We ran r2SCAN on Zn2PtO4 (space group #74) and found that its elastic shear modulus is 57 GPa and its modulus of elasticity in tension is 153 GPa.
When CdSiSb2 (space group I-42d) is calculated with HSE06, the calculated bandgap energy is 0.94 eV.